DFT (r2SCAN) predicts that Ba$_3$AuIn (#62) has a shear modulus G of 6 GPa and a Young's modulus (Y) of 16 GPa.

DFT (r2SCAN) gives the (20$\bar{1}$) face of Ni$_8$Si$_2$P (#12) (spin polarization neglected) a surface energy γ of 2.16 J/m2.

Experiment gives ZrFe4Si2 (P42/mnm) a density of 6.63 g/cm³. DFT (r2SCAN) predicts that ZrFe$_4$Si$_2$ (#136) (spin polarization neglected) has a mass density of 7.17 g/cm3, a cohesion energy of 4.98 eV/atom and a DOS(E$_F$) of 1.244 per eV per atom.

DFT (r2SCAN) predicts that ScHf$_3$N$_4$ (#65) has a shear modulus G of 181 GPa and a Young's modulus (Y) of 442 GPa.

hybrid DFT (HSE06) predicts that CdIn$_4$P$_4$Se (#160) has a computed energy gap of 1.19 eV.

hybrid DFT (HSE06) gives orthorhombic FeGaO3 (Pna21) an enthalpy of formation of -1.85 eV/atom.

DFT (r2SCAN) predicts that the (102) surface of Cu2MgSnS4 (I-42m) (remark: on (102), next to S and Sn) has a ΔE‡_diss from H$_2$(g) (r²SCAN) of 0.52 eV, a dissociation barrier of adsorbed H$_2$ (r2SCAN) of 0.66 eV, a TS energy for H$_2$ bond scission calculated with the r2SCAN meta-GGA of 0.52 eV and a r2SCAN dissociative adsorption energy of H$_2$ (adjacent fragments) of -0.27 eV.

RPBE gives the (10$\bar{1}$0) face of hexagonal rhenium diboride (remark: on (10−10), nearest to B) a dissociative chemisorption energy of CH$_4$ with fragments on neighbouring sites at the RPBE level of -0.41 eV.

DFT-PBEsol predicts that Sr$_3$In$_4$Pb (#63) has a bulk modulus B$_0$ of 37 GPa.

DFT (r2SCAN) gives CaTb3Mn4O12 (Pm) (remark: 4f moments left out) a maximum atomic magnetic moment μ$_{max}$ of 3.19 μB, a saturation magnetisation μ_0M_s of 0.80 T, a Fermi-level spin polarization magnitude of 100 % and a min(E$_{non}$-FM) − E$_{FM}$ of 53.7 meV per magnetic atom.

hybrid DFT (HSE06) gives Sr$_2$PO$_3$N (#62) a computed energy gap of 5.25 eV.

the study of doping limits (r2SCAN+rVV10, against HSE06's band edges) predicts that Ag2CdSiTe3S (Cm) has an n-type doping limit below the CBM of 0.76 eV, a Fermi-level limit for hole doping, measured upward from the top of the valence band of 0.04 eV and a larger of the n-type and p-type doping limits of 0.76 eV.

DFT (r2SCAN) gives the (110) surface of LiAlO2 (I-42d) a r²SCAN adsorption energy E$_{ads}$ of molecularly adsorbed H$_2$ of -0.28 eV.

DFT (r2SCAN) predicts that the (11-1) surface of BeP2 (C2/c) has a r²SCAN adsorption energy E$_{ads}$ of molecularly adsorbed H$_2$ of -0.18 eV.

a hydrogen-like model (on r2SCAN's band mass) predicts that a P$_\text{Ge}$ center in BaGe$_2$O$_5$ (barium digermanate) (#64) (remark: a hydrogen-like estimate) has a deepest defect level from the nearest band edge (HSE06) of 0.02 eV and a phosphorus donor binding energy below the conduction band edge with the HSE06 hybrid functional of 0.02 eV.

a hydrogen-like model (on r2SCAN's band mass) predicts that a Cd$_\text{In}$ center in ordered CuInSe$_{0.5}$S$_{1.5}$ (#5) (remark: a hydrogen-like estimate) has a depth of the defect's deepest level from the nearer band edge of 0.05 eV and a dopant acceptor level above the VBM of 0.05 eV.

r2SCAN+U+rVV10 gives NaGdTiO4 (Pbcm) a computed energy gap of 3.25 eV.

r2SCAN+rVV10 gives CsHoS2 (R-3m) (remark: 4f moments left out) a magnetic moment of 0.00 μB per atom.

DFT (r2SCAN) gives LuTiTaO$_6$ (#33) a shear modulus G of 101 GPa and a Young's modulus (Y) of 258 GPa.

a learned potential, on slabs that it relaxed and DFT didn't gives Zr$_2$O (#149) a mean surface energy γ of the equilibrium morphology (slabs relaxed by ML force field, not by DFT) of 2.02 J/m2, a relative area of the predominant {hkl} family on the equilibrium crystal shape (ECS), from MLIP-optimized slabs without DFT reoptimization of 36 %, a Wulff shape flatness (MLIP-relaxed slabs, no DFT relaxation) of 1.03, a Wulff shape elongation (MLIP-relaxed slabs, no DFT relaxation) of 1 and a sphericity of the equilibrium crystal shape from slabs relaxed with a machine-learning potential rather than DFT of 0.95.

r2SCAN+rVV10 predicts that the (102) face of Cd$_3$BeSe$_4$ (#121) has an ionization potential of 6.04 eV.

DFT-PBEsol predicts that interstitial H in Ti5Si3 (P63/mcm) has an E$_{bind}$ (single H interstitial) of 0.74 eV, a relaxation volume Ω$_{rel}$ of an interstitial hydrogen atom of -0.3 Å^3 and a H-induced change in net cell magnetic moment (one atom added) of 0.00 μB.

G0W0 with spin-orbit coupling predicts that Ba$_3$MgNb$_2$O$_9$ (barium magnesium niobate) (#194) has a computed energy gap of 5.14 eV.

DFT (r2SCAN) gives Bi$_8$MnAl$_7$(BO$_3$)$_{16}$ (#5) a shear modulus G of 20 GPa and a Young's modulus (Y) of 49 GPa.